Simulation summary

formula  symmetry  system  theory  shear modulus [GPa]  Young's modulus E [GPa]
Y₂RuTe₂  I4̄2d, tetragonal  -  r2SCAN+rVV10  36  94
ZrIrGa  P6̄2m, hexagonal  -  DFT (PBE)  50.6  138
Mg₂Ni₃O₅  C2/m, monoclinic  -  r2SCAN meta-GGA  115  289
Ni3PtZn4  I4/mmm  -  r2SCAN meta-GGA  67.3  179
LiAlB₄  P6/mmm, hexagonal  -  DFT (PBE)  107  252
TiNb₃Re₄C₂  P4mm, tetragonal  non-spin-polarized  r2SCAN meta-GGA  158  401
NaTaS₂  P6₃/mmc, hexagonal  -  r2SCAN meta-GGA  57.2  141
CaHg2Cl6  Pnnm  -  r2SCAN+rVV10  8  22